First-principles data

With HISS, we obtain for a thin (001)-oriented layer of Zn3Hf2 (film thickness ~8 Å) a computed band gap Eg of 0.00 eV. Calculations on a thin (010)-oriented layer of Ni3Co2As2 (~11 Å thick, indexed on the ordered crystal's axes, outermost Co replaced by Ru) with HSE06 yield a computed band gap Eg of 0.00 eV. Calculations on the (11-20) surface of PtNi3Cu2Al4 (P3m1) (4.0 Å film) with HSE06 yield a computed band gap Eg of 0.00 eV. Calculations on the (11-20) surface plane of K6AsBi (P-6m2) (5.9 Å thick) with HSE06 yield a computed band gap Eg of 0.39 eV.